First-principles data

When solid Cr(C7H5F3)(C7H5N) (C7H5F3 has SMILES FC(F)(F)c1ccccc1, C7H5N has SMILES N#Cc1ccccc1) (molecular solid crystallizing in P21/c, primitive cell containing 4 formula units) is calculated with rev-vdW-DF2, the mean bond length ⟨d(Cr–C)⟩ is 2.134 angstrom, the shortest non-bonded N...H distance between molecules is 2.48 angstrom, the shortest non-bonded C...H distance between molecules is 2.65 angstrom, the shortest non-bonded F...H distance between molecules is 2.35 angstrom and the shortest non-bonded Cr...N distance between molecules is 4.38 angstrom.